[optB88-vdW] trigonal In2CaGe2 [P-3m1]: electronic DOS in a window of about ±0.2 eV centered on the Fermi energy = 0.156 states/eV per atom